compound & space group & case & method & remark & result \\
\hline
clean β-Ga2O3(010) surface & - & N atom (bonded to 2 C and Hf, and to Ga of the surface; N-C 1.47 to 1.48 Å, N-Hf 2.51 Å, N-surface Ga 1.94 Å; one of 2 alike) of intact adsorbed HfCp(NMe2)3, coverage 0.73 per nm² & r2SCAN ΔSCF on r2SCAN+rVV10 geometries & not checked against measurements; the surface is metastable, as it has a lower form; partly dissociated, with a bond stretched by over 18%; a bond of the surface opens & N 1s core-level shift (CLS) vs. N bonded to 2 C and Hf in gas-phase CpHf(NMe2)3, averaged over 3 such atoms 1.53 eV; initial-state effect on the N 1s CLBE shift, referenced to N bonded to 2 C and Hf in HfCp(NMe2)3 vapor, mean over 3 such atoms 2.56 eV; core-hole screening contribution to the nitrogen 1s shift relative to N bonded to 2 C and Hf in gaseous HfCp(NMe2)3, mean of 3 such atoms -1.03 eV \\
bare Ru(0001) & - & N atom (bonded to H, C and Si; one of 2 alike) of intact adsorbed SiH2(NHtBu)2, coverage 0.63 per nm² & r2SCAN ΔSCF on r2SCAN+rVV10 geometries & not checked against measurements; at best metastable, as a reacted form is lower & core-level N 1s binding-energy shift (relative to N bonded to H, C and Si in gaseous SiH2(NHtBu)2, after adding the adsorbate-free surface's work function) -0.63 eV; initial-state part of the N 1s shift (relative to N bonded to H, C and Si in gaseous SiH2(NHtBu)2, after adding the adsorbate-free surface's work function) 1.04 eV; final-state (screening) part of the N 1s shift (relative to N bonded to H, C and Si in gaseous SiH2(NHtBu)2, after adding the adsorbate-free surface's work function) -1.67 eV \\
2×1-reconstructed Si(100) slab with both atoms of every dimer singly H-terminated & - & N atom (in C5H12CuNO; bonded to 3 C and Cu) of the adsorbed product of the step Si-H* + Cu(dmap)2 → Si-Cu(dmap)* + Hdmap (dmap = 1-dimethylamino-2-propoxo), coverage 0.85 per nm² & r2SCAN ΔSCF on r2SCAN+rVV10 geometries & not checked against measurements; the product may have lower forms & EB(N 1s) − EB(N 1s of N bonded to 3 H in gas-phase NH3) -0.84 eV; ΔBE_initial(N 1s) vs. N bonded to 3 H in NH3(g) 2.60 eV; screening contribution to the N 1s binding energy shift with respect to N bound to 3 H atoms in gaseous NH3 -3.44 eV \\
SiO2-on-Si3N4 structure & - & N atom (bonded to 3 Si at 1.85 to 1.87 Å and 1 Se at 1.93 Å; bonded to the added Se; 3.4 Å into the amorphous Si3N4 from the interface) at an N dangling bond (backed by two Si) with Se in place of the N (charge +2; 5.3 Å into the amorphous Si3N4 from the interface) in a stack & r2SCAN ΔSCF on HSE06 geometries & atoms' shifts narrowly missed their lab check; one small model of the interface & N 1s core-electron binding energy shift (ΔCEBE), zeroed at the interior average of the amorphous Si3N4 film without the defect 2.31 eV \\
Si3N4 on the polar planes of Al0.25Ga0.75N & - & N atom (bonded to 4 Si at 1.73 to 1.97 Å; 3.0 Å from the defect's centre; 4.1 Å into the amorphous Si3N4 from the interface at the N face (000-1) of Al0.25Ga0.75N) at interstitial H (charge -1; 5.4 Å into the amorphous Si3N4 from the interface at the N face (000-1) of Al0.25Ga0.75N) in a stack & HSE06 ΔSCF & atoms' shifts narrowly missed their lab check; one small model of the interface; includes a wider rearrangement of the stack; includes this model's interface dipole & N 1s binding energy shift referenced to the average in the interior of defect-free Al0.25Ga0.75N 1.04 eV \\
hydroxylated anatase TiO2(001) surface (4.7 terminal OH/nm²) & - & N atom (in C11H24N3Zr; bonded to 2 C and Zr; N-C 1.44 to 1.45 Å, N-Zr 2.11 Å) of reacted ZrCp(NMe2)3 (turned into C11H24N3Zr (with H from the slab, on O)), coverage 0.78 per nm² & r2SCAN ΔSCF on r2SCAN+rVV10 geometries & not checked against measurements; the real surface's full reconstruction is left out; other products may be lower & N 1s core-level binding-energy shift relative to N bonded to 2 C and Zr in gaseous ZrCp(NMe2)3, averaged over 3 such atoms -0.36 eV; initial-state part of the N 1s shift (relative to N bonded to 2 C and Zr in gaseous ZrCp(NMe2)3, a mean over 3 such atoms) 0.49 eV; final-state (screening) part of the N 1s shift (relative to N bonded to 2 C and Zr in gaseous ZrCp(NMe2)3, a mean over 3 such atoms) -0.85 eV \\
wurtzite GaN & P63mc & H–Li defect pair (H_i–Li_Ga), charge -1, atom: N with 1 H at 1.01 Å and 3 Ga at 1.95 Å, 1.0 Å from the defect & HSE06 ΔSCF on r2SCAN geometries & such values missed their lab check & change in nitrogen 1s binding energy from its perfect-crystal value 0.49 eV \\
commensurately strained Al0.25Ga0.75N on (0001) GaN & - & N atom (bonded to 4 Ga at 1.93 to 1.97 Å; 4.2 Å from the defect's centre; 1.6 Å into the GaN from the interface at the Ga face (0001) of GaN) at an N vacancy with added H (charge 0; 0.9 Å into the GaN from the interface at the Ga face (0001) of GaN) in a stack & HSE06 ΔSCF & atoms' shifts narrowly missed their lab check; one small model of the interface; the alloy is an ordered stand-in & N 1s core-level shift relative to the same atom in the defect-free structure -0.24 eV \\
bare Al(111) & - & N atom (bonded to 2 C and Zr, and to Al of the surface; one of 2 alike) of intact adsorbed Zr(NMe2)4, coverage 0.91 per nm² & RPBE ΔSCF on r2SCAN+rVV10 geometries & not checked against measurements & N 1s XPS chemical shift vs. N bonded to 2 C and Zr in gas-phase Zr[N(CH3)2]4 (adsorbate-free surface work function added) -0.20 eV \\
bare Cu2O(111) surface & - & N atom (bonded to 2 C and Hf) of intact adsorbed HfCp(NMe2)3, coverage 0.81 per nm² & r2SCAN ΔSCF on r2SCAN+rVV10 geometries & not checked against measurements; another termination may be more stable; the surface is metastable, as it has a lower form; partly dissociated, with a bond stretched by over 18% & N 1s core-level shift (CLS) vs. N bonded to 2 C and Hf in gas-phase CpHf(NMe2)3, averaged over 3 such atoms 0.08 eV; initial-state effect on the N 1s CLBE shift, referenced to N bonded to 2 C and Hf in HfCp(NMe2)3 vapor, mean over 3 such atoms 1.42 eV; core-hole screening contribution to the nitrogen 1s shift relative to N bonded to 2 C and Hf in gaseous HfCp(NMe2)3, mean of 3 such atoms -1.34 eV \\
TiN(001)/monoclinic HfO2(010)/TiN(001) capacitor with excess oxygen (3.7 atoms/nm²) & - & N atom (bonded to 5 Ti at 2.05 to 2.10 Å; 2.2 Å from the defect's centre; 4.2 Å into the electrode from the electrode's outer plane) at a Ti vacancy (4.2 Å into the electrode from the electrode's outer plane) in a stack & LAK ΔSCF on r2SCAN geometries & atoms' shifts narrowly missed their lab check; one small model of the interface & N 1s core-level shift relative to the same atom in the defect-free structure -0.61 eV \\
bare (111) slab of bixbyite-phase In2O3 & - & N atom (bonded to 2 C and Hf, and to In of the surface; one of 2 alike) of intact adsorbed HfCp(NMe2)3, coverage 0.56 per nm² & PBEsol ΔSCF on r2SCAN+rVV10 geometries & not checked against measurements; at best metastable, as a reacted form is lower & N 1s core-level shift (CLS) vs. N bonded to 2 C and Hf in gas-phase CpHf(NMe2)3, averaged over 3 such atoms 0.82 eV \\
MIM structure with a monoclinic ZrO2(010) dielectric and TiN(001) electrodes & - & N atom (bonded to 5 Ti at 2.03 to 2.20 Å; 2.9 Å from the defect's centre; in the electrode's outer plane) at O on N's site (in the electrode's outer plane) in a stack & r2SCAN ΔSCF & atoms' shifts narrowly missed their lab check; one small model of the interface; the stack has a lower, rebuilt form; the stack's own moments are left out & N 1s core-level shift relative to the same atom in the defect-free structure -0.07 eV \\
Si3N4/Si(001) & - & N atom (bonded to 3 Si at 1.68 to 1.72 Å; 3.4 Å from the defect's centre; 3.8 Å into the amorphous Si3N4 from the other interface) at interstitial H (charge +1; 4.2 Å into the amorphous Si3N4 from the interface) in a stack & PBEsol ΔSCF on HSE06 geometries & atoms' shifts narrowly missed their lab check; one small model of the interface & N 1s core-electron binding energy shift (ΔCEBE), zeroed at the interior average of the amorphous Si3N4 film without the defect 0.29 eV; initial-state contribution to the N 1s core-level shift relative to the mean line position inside defect-free amorphous Si3N4 0.12 eV; total minus initial-state N 1s BE shift, both measured from the mean line inside the amorphous Si3N4 with the defect absent 0.17 eV \\
adsorbate-free Cu(111) & - & N atom (bonded to 2 C and Si, and to Cu of the surface; one of 2 alike) of intact adsorbed SiMe(NMe2)3, coverage 1.14 per nm² & RPBE ΔSCF on r2SCAN+rVV10 geometries & not checked against measurements; the hole is probably overscreened in this small cell & core-level N 1s binding-energy shift (relative to N bonded to 2 C and Si in gaseous SiMe(NMe2)3, after adding the adsorbate-free surface's work function) 0.43 eV \\
Mo(110), with half a layer of O in threefold hollows (2×1) & - & N atom (in C3H8N; bonded to 2 C, and to 2 Mo of the surface) of reacted Zr(NEtMe)4 (split into C9H24N3Zr (on Mo and O) and C3H8N (on Mo)), coverage 0.55 per nm² & r2SCAN ΔSCF on r2SCAN+rVV10 geometries & not checked against measurements; other products may be lower & core-level N 1s binding-energy shift (relative to N bonded to 2 C and Zr in gaseous Zr(NEtMe)4, after adding the adsorbate-free surface's work function) 0.55 eV; initial-state part of the N 1s shift (relative to N bonded to 2 C and Zr in gaseous Zr(NEtMe)4, after adding the adsorbate-free surface's work function) 2.81 eV; final-state (screening) part of the N 1s shift (relative to N bonded to 2 C and Zr in gaseous Zr(NEtMe)4, after adding the adsorbate-free surface's work function) -2.26 eV \\
HfZrO4 & Pc & Sr–N defect pair (Sr_Hf–N_O), polar orthorhombic phase, Hf and Zr in alternate (001) planes, charge -1, on the O site with 2 Hf at 2.12 to 2.24 Å and 2 Zr at 2.15 to 2.26 Å, atom: N with 1 O at 1.53 Å, 1 Hf at 2.12 Å, 2 Zr at 2.12 to 2.37 Å and 1 Sr at 2.53 Å, part of the defect & HSE06 ΔSCF on r2SCAN geometries & such values missed their lab check & N 1s core-level shift with respect to N_O in the -1 charge state 2.85 eV \\
HfSiO4 & I41/amd & Si–N defect pair (Si_Hf–N_O), charge +1, atom: N with 1 O at 1.52 Å and 2 Si at 1.80 to 1.86 Å, part of the defect & r2SCAN ΔSCF & such values missed their lab check & N 1s core-level shift with respect to N_O in the -1 charge state 4.53 eV; initial-state contribution to the N 1s core-level shift relative to substitutional N on the O site in charge state -1 4.16 eV; core-hole screening contribution to the N 1s binding-energy shift with respect to substitutional N_O with charge -1 0.37 eV \\
O-covered W(110) (0.50 ML, threefold sites, 2×1) & - & N atom (in C6H18HfN3; bonded to 2 C and Hf, and to W of the surface) of the adsorbed product of the step Hf(NMe2)4 → Hf(NMe2)3* + NMe2*, coverage 0.88 per nm² & r2SCAN ΔSCF on r2SCAN+rVV10 geometries & not checked against measurements; the product may have lower forms & N 1s core-level shift relative to N bonded to 2 C and Hf in gas-phase Hf(NMe2)4 (adsorbate-free surface's work function added) 0.43 eV; initial-state term of the nitrogen 1s core-level shift (CLS) after adding the adsorbate-free surface's work function, taking nitrogen bonded to 2 C and Hf in an isolated Hf[N(CH₃)₂]₄ molecule as zero 2.65 eV; final-state (screening) part of the N 1s shift (relative to N bonded to 2 C and Hf in gaseous Hf(NMe2)4, after adding the adsorbate-free surface's work function) -2.22 eV \\
hexagonal BN & - & H–N defect pair (H_i–N_B), at the measured lattice, charge +1, atom: N with 1 H at 1.05 Å and 3 N at 1.47 Å, part of the defect & HSE06 ΔSCF on r2SCAN geometries & such values missed their lab check & change in nitrogen 1s binding energy from its perfect-crystal value 7.73 eV \\
monoclinic HfO2 & - & N–Ti defect pair (N_i–Ti_Hf), charge -1, on the O site with 3 Hf at 2.04 to 2.14 Å, atom: N with 1 O at 1.46 Å, 1 Ti at 1.98 Å and 2 Hf at 2.17 to 2.22 Å, part of the defect & r2SCAN ΔSCF & such values missed their lab check & N 1s core-level shift with respect to N_O in the -1 charge state 2.30 eV; initial-state contribution to the N 1s core-level shift relative to substitutional N on the O site in charge state -1 2.18 eV; core-hole screening contribution to the N 1s binding-energy shift with respect to substitutional N_O with charge -1 0.12 eV \\
amorphous Al2O3 with 7.2 OH per nm² & - & N atom (in C16H41N4Ta; bonded to C and Ta) of reacted Ta(NtBu)(NEt2)3 (turned into C16H41N4Ta (with H2 from the slab, on O)), coverage 0.45 per nm² & r2SCAN ΔSCF on r2SCAN+rVV10 geometries & not checked against measurements; one small patch, and a learned potential made the glass; the surface is metastable, as it has a lower form; other products may be lower & core-level N 1s binding-energy shift (relative to N bonded to C and Ta in gaseous Ta(NtBu)(NEt2)3) -0.01 eV; initial-state part of the N 1s shift (relative to N bonded to C and Ta in gaseous Ta(NtBu)(NEt2)3) 0.59 eV; final-state (screening) part of the N 1s shift (relative to N bonded to C and Ta in gaseous Ta(NtBu)(NEt2)3) -0.60 eV \\
TiN(111)/orthorhombic Hf0.5Zr0.5O2/TiN(111) stack & - & N atom (bonded to 6 Ti at 2.13 to 2.17 Å; 3.0 Å from the defect's centre; 3.5 Å into the electrode from the electrode's outer plane that the polarization points towards) at O on N's site (3.5 Å into the electrode from the electrode's outer plane that the polarization points towards) in a stack & r2SCAN ΔSCF & atoms' shifts narrowly missed their lab check; one small model of the interface; the stack's own moments are left out & N 1s core-level shift relative to the same atom in the defect-free structure 0.05 eV \\
adsorbate-free Ir(111) & - & N atom (in C8H20N2Si; bonded to H, C and Si, and to Ir of the surface) of reacted SiH2(NHtBu)2 (split into C8H20N2Si (on Ir) and 2 × H (on Ir)), coverage 0.63 per nm² & PBEsol ΔSCF on r2SCAN+rVV10 geometries & not checked against measurements; other products may be lower & core-level N 1s binding-energy shift (relative to N bonded to H, C and Si in gaseous SiH2(NHtBu)2, after adding the adsorbate-free surface's work function) 0.50 eV \\
SiO2 on the polar planes of Al0.25Ga0.75N & - & N atom (bonded to 1 H at 1.01 Å, 1 Al at 1.91 Å and 2 Ga at 1.97 Å; bonded to the added H; 6.1 Å into the Al0.25Ga0.75N from the interface at the N face (000-1) of Al0.25Ga0.75N) at interstitial H (charge +1; 5.1 Å into the Al0.25Ga0.75N from the interface at the N face (000-1) of Al0.25Ga0.75N) in a stack & PBEsol ΔSCF on HSE06 geometries & atoms' shifts narrowly missed their lab check; one small model of the interface & N 1s binding energy shift referenced to the average in the interior of defect-free Al0.25Ga0.75N 1.09 eV; initial-state part of ΔEB(N 1s) w.r.t. the mean EB of interior sites in Al0.25Ga0.75N with the defect absent 0.70 eV; final-state contribution to the N 1s binding-energy shift relative to the mean line inside defect-free Al0.25Ga0.75N 0.39 eV \\
Al2O3-on-GaN heterostructure with (0001) substrate orientation & - & N atom (bonded to 3 Ga at 1.84 Å; 2.1 Å from the defect's centre; 6.1 Å into the GaN from the interface at the N face (000-1) of GaN) at a Ga vacancy (charge -3; 6.1 Å into the GaN from the interface at the Ga face (0001) of GaN) in a stack & r2SCAN ΔSCF on HSE06 geometries & atoms' shifts narrowly missed their lab check; one small model of the interface; the glass has partly ordered & N 1s binding energy shift referenced to the average in the interior of defect-free GaN -2.51 eV \\
α-cristobalite SiO2(101) with 4.9 single silanols per nm² & - & N atom (in C6H17HfN2; bonded to 2 C and Hf; one of 2 alike) of the adsorbed product of the step O-Hf(NEtMe)3* + H2 → O-HfH(NEtMe)2* + HNEtMe (earlier: Hf(NEtMe)4 binds at O-H and loses NEtMe as HNEtMe), coverage 0.61 per nm² & r2SCAN ΔSCF on r2SCAN+rVV10 geometries & not checked against measurements; the product may have lower forms & N 1s binding energy shift vs. N bound to 2 C and Hf in gaseous TEMAH 0.07 eV \\
β-Si3N4(0001) surface with 6.0 NH2 and 6.0 NH groups per nm² & - & N atom (in a molecule with no bond to the surface; bonded to 2 C and Si; accepting an H bond from N; one of 2 alike) of intact adsorbed SiH2(NEt2)2, coverage 0.67 per nm² & PBEsol ΔSCF on r2SCAN+rVV10 geometries & not checked against measurements & N 1s ΔEB vs. gas-phase BDEAS N bonded to 2 C and Si -0.86 eV \\
amorphous InGaZnO4 with 6.9 OH groups/nm² & - & N atom (in C4H13N2OSn; bonded to 2 C and Sn, and to Ga of the surface) of the adsorbed product of the step O-Sn(NMe2)3* + H2O → O-Sn(NMe2)2(OH)* + HNMe2 (earlier: Sn(NMe2)4 binds at O-H and loses NMe2 as HNMe2), coverage 0.86 per nm² & r2SCAN ΔSCF on r2SCAN+rVV10 geometries & not checked against measurements; one small patch, and a learned potential made the glass; the surface is metastable, as it has a lower form; the product may have lower forms & ΔEB(N 1s) vs. gas-phase Sn[N(CH3)2]4 (N bonded to 2 C and Sn) -0.05 eV; initial-state shift ΔE_init(N 1s) relative to N bonded to 2 C and Sn in a free Sn(NMe2)4 molecule 0.93 eV; final-state effect in the N 1s core-level binding energy shift with respect to N coordinated to 2 C and Sn in gas-phase TDMASn -0.98 eV \\
bare cubic TaN(100), distorted & - & N atom (bonded to 2 C and Sn; N-C 1.43 to 1.44 Å, N-Sn 2.13 Å) of intact adsorbed Sn(NMe2)4, coverage 0.65 per nm² & RPBE ΔSCF on r2SCAN+rVV10 geometries & not checked against measurements; the thin slab distorts; the surface is metastable, as it has a lower form; the slab is probably too thin, so it may be 0.4 eV off; at best metastable, as a reacted form is lower & Fermi-referenced nitrogen 1s binding energy plus the adsorbate-free surface's work function, minus the 1s binding energy of nitrogen bonded to 2 C and Sn in gaseous Sn(NMe2)4 -1.44 eV \\
HfO2-on-GaN heterostructure with (0001) substrate orientation & - & N atom (bonded to 3 Ga at 1.85 to 1.86 Å; 0.0 Å from the defect's centre; 1.1 Å into the GaN from the interface at the N face (000-1) of GaN) at an N dangling bond (backed by three Ga) (charge -1; 1.1 Å into the GaN from the interface at the N face (000-1) of GaN) in a stack & HSE06 ΔSCF & atoms' shifts narrowly missed their lab check; one small model of the interface & N 1s core-level shift relative to the same atom in the defect-free structure -2.09 eV \\
clean hexagonal La2O3(0001) & - & N atom (bonded to 2 C and Si, and to La of the surface; one of 2 alike) of intact adsorbed SiMe2(NMe2)2, coverage 0.83 per nm² & HSE06 ΔSCF on r2SCAN+rVV10 geometries & not checked against measurements; a little less sure, as it converged slowly & change in N 1s binding energy from that of N bonded to one Si and 2 C in bis(dimethylamino)dimethylsilane vapour -1.59 eV \\